| formula | case | theory | remark | mean hop length along the easiest endless path [Å] |
|---|---|---|---|---|
| one additional O atom incorporated in an amorphous Cu50Zr50 matrix | mean of the per-cell values | r2SCAN on a learned potential's geometries | a learned potential made the glass | 1.6 |